First-principles data

According to r2SCAN meta-GGA, AgIn5 (space group Cmmm) (+1.6% biaxial strain in the (100) plane) has a calculated band gap of 0.00 eV.
According to HSE06 hybrid DFT, BaIn4Sb2 (space group C2/m) (+0.75% shear strain between [001] and [010]) has a calculated band gap of 0.00 eV.
According to CAM-B3LYP, CdBe2S2Se (space group R3m) has a calculated band gap of 4.94 eV.
At the r2SCANh level, Cd4SnSe5 (space group I-4) (on the lattice of Cd4ZnSe5) shows a calculated band gap of 1.89 eV.
At the GW (G0W0 from r2SCAN) level, Fe2P2O7 (space group C2/m) (remark: doubtful: this method may have relaxed the cell to another structure than the given one) shows a calculated band gap of 2.69 eV.
At the GLLB-SC level, CdZnS2 (space group P3m1) (+2% biaxial strain in the (0001) plane) shows a calculated band gap of 2.73 eV.
According to HSE06+D3(BJ), C4H10N2O4 (space group Pccn) (-1% biaxial strain in the (010) plane) has a calculated band gap of 7.03 eV.
At the r2SCAN meta-GGA level, Ir3AgCu2 (space group P3m1) (+0.5% biaxial strain in the (10-10) plane) shows a calculated band gap of 0.00 eV.
At the GW (G0W0 from PBEsol) level, hexagonal trilithium antimonide (space group P6_3/mmc) (+3.6% biaxial strain in the (0001) plane, other dimensions held) shows a calculated band gap of 1.24 eV. When unstrained Li3Sb (α, Na3As type, P63/mmc) is measured, the band gap is 1.0 eV (thermal gap, approximate).
According to PBEsol+U, CmO2 (space group Fm-3m) (-1% biaxial strain in the (111) plane) (remark: doubtful) has a calculated band gap of 0.00 eV.
At the DFT (PBEsol) level, beta-TaNO (at 15 GPa) shows a calculated band gap of 1.80 eV. Experiment gives TaNO (P21/c) at ambient pressure a band gap of 2.4 eV (powder, metal-loaded photocatalyst).
At the r2SCAN50 level, LiInGeSe4 (space group I-4) shows a calculated band gap of 4.89 eV.
According to HSE06 hybrid DFT, Pb5ZnSTe5 (space group P3m1) (on the lattice of Hg5ZnSTe5) has a calculated band gap of 0.28 eV.
At the DFT (PBEsol) level, Ti3Co2Ni (space group C2/c) (-0.75% uniaxial strain along [001]) shows a calculated band gap of 0.00 eV.
According to DD-r2SCANH, B2F3I3 (space group P-6) (at 1 GPa) has a calculated band gap of 4.78 eV.
At the rev-vdW-DF2 level, V6CuCo (space group Pm-3) shows a calculated band gap of 0.00 eV.
At the DFT (PBEsol) level, EuCuSCl (space group P4/nmm) shows a calculated band gap of 0.00 eV.
At the evGW0@r2SCAN level, MoH3F3 (space group R3m) (at 8 GPa) shows a calculated band gap of 5.43 eV.
At the HSE06 hybrid DFT level, ScHfNO2 (space group I2_12_12_1) (+2% biaxial strain in the (001) plane) shows a calculated band gap of 3.48 eV.
According to TPSSh, Rb2Sn2PBi (space group P3m1) has a calculated band gap of 0.28 eV.
At the DFT-LDA level, Hg2Zn3Se4Te (space group R3m) (at 6 GPa) shows a calculated band gap of 0.00 eV.
According to r2SCAN meta-GGA, TiCrIrZn (space group F-43m) (spins parallel) has a calculated band gap of 0.00 eV.
At the r2SCAN+D3(BJ) level, Os3O6Br5Cl (space group Fmm2) (+1% uniaxial strain along [100]) shows a calculated band gap of 0.00 eV.
According to DFT (PBEsol), RbMgP (space group P4/nmm) has a calculated band gap of 1.57 eV.
According to r2SCAN meta-GGA, BaPbSn2O6 (space group Pmm2) (-4.5% biaxial strain in the (010) plane, other dimensions held) has a calculated band gap of 2.98 eV.
At the LDA (VWN) level, IrAg7 (space group Fm-3m) shows a calculated band gap of 0.00 eV.
At the r2SCAN-L level, YbPtAs (space group P-62m) (at 6 GPa) (remark: 4f levels left out) shows a calculated band gap of 0.00 eV.
At the HSE06 hybrid DFT level, BaPbTaNbO6 (space group F-43m) shows a calculated band gap of 0.00 eV.
According to MS2, beta-manganese(IV) oxide has a calculated band gap of 0.50 eV. In the lab, it shows a band gap of 0.26 eV (β).
According to rMS-RPBEl, NaAgBaCrV2O8 (space group P3m1) has a calculated band gap of 0.00 eV.
At the AM05 level, RbIBr6 (space group R-3m) (on the lattice of RbICl6) (remark: doubtful: this method may have relaxed the cell to another structure than the given one) shows a calculated band gap of 0.00 eV.
At the DFT (PBEsol) level, BaCu2Se4 (space group I4_1/a) shows a calculated band gap of 0.00 eV.